DFT results

[RPBE on r²SCAN geometries] excess Mg atom in non-crystalline W39Si23N38, relaxed from the largest voids, mean over sites (remark: the same calculation in r2SCAN missed its lab check; a learned potential made the glass; the glass settled further at some sites; a lower path may be missing; single hops understate the barrier to diffusion): migration barrier of the lowest-energy single hop, relative to its starting site = 1.92 eV, solution energy at the easiest hop's saddle against bulk Mg = 1.09 eV
[PBEsol on r²SCAN geometries] excess Zr atom in non-crystalline Ti42Si8N50, relaxed from the largest voids, mean over sites (remark: the same calculation in r2SCAN missed its lab check; a learned potential made the glass; other atoms move most in some hops; single hops understate the barrier to diffusion): migration barrier of the lowest-energy single hop, relative to its starting site = 1.69 eV, solution energy at the easiest hop's saddle against bulk Zr = -0.38 eV
[RPBE on r²SCAN geometries] excess Li atom in non-crystalline Ir45Ta55, relaxed from the largest voids, mean over sites (remark: the same calculation in r2SCAN missed its lab check; a learned potential made the glass; some hops end in hardly any well; single hops understate the barrier to diffusion): migration barrier of the lowest-energy single hop, relative to its starting site = 1.28 eV
[RPBE on r²SCAN geometries] excess Zn atom in non-crystalline TiSi, relaxed from the largest voids, mean over sites (remark: the same calculation in r2SCAN missed its lab check; a learned potential made the glass; single hops understate the barrier to diffusion): migration barrier of the lowest-energy single hop, relative to its starting site = 0.88 eV, solution energy at the easiest hop's saddle against bulk Zn = 1.49 eV
[RPBE on r²SCAN geometries] excess Y atom in non-crystalline Ni50Zr50, relaxed from the largest voids, mean over sites (remark: the same calculation in r2SCAN missed its lab check; a learned potential made the glass; single hops understate the barrier to diffusion): migration barrier of the lowest-energy single hop, relative to its starting site = 1.32 eV
[r2SCAN] excess Au atom in non-crystalline WSi2, relaxed from the largest voids, mean over sites (remark: this method missed its lab check; a learned potential made the glass; other atoms move most in some hops; single hops understate the barrier to diffusion): migration barrier of the lowest-energy single hop, relative to its starting site = 1.23 eV, solution energy at the easiest hop's saddle against bulk Au = 1.76 eV
[PBEsol on r²SCAN geometries] an extra Pt atom in amorphous NbN, relaxed from the largest voids, mean over sites (remark: the same calculation in r2SCAN missed its lab check; a learned potential made the glass; other atoms move most in some hops; the glass settled further at some sites; some hops don't start from their lowest state; single hops understate the barrier to diffusion): migration barrier of the lowest-energy single hop, relative to its starting site = 1.75 eV, solution energy at the easiest hop's saddle against bulk Pt = 2.32 eV
[RPBE on r²SCAN geometries] an extra Ta atom in amorphous Ta40W35Si25, relaxed from the largest voids, mean over sites (remark: the same calculation in r2SCAN missed its lab check; a learned potential made the glass; other atoms move most in some hops; some hops don't start from their lowest state; the glass settled further at some sites; single hops understate the barrier to diffusion): migration barrier of the lowest-energy single hop, relative to its starting site = 1.46 eV